{"compound": "RaVSe₃", "space_group": "#36", "method": "time-dependent r²SCAN", "main peak of electron energy loss by TDDFT [eV]": 21.8}
{"compound": "Mn₂Ge", "space_group": "#194", "method": "time-dependent r²SCAN", "main peak of electron energy loss by TDDFT [eV]": 19.2}
{"compound": "Li₁₂Mg₆Ga", "space_group": "#148", "method": "time-dependent LDA", "main peak of electron energy loss by TDDFT [eV]": 9.5}
{"compound": "V2Si2O7", "space_group": "P-1", "method": "time-dependent r²SCAN", "main peak of electron energy loss by TDDFT [eV]": 26.2}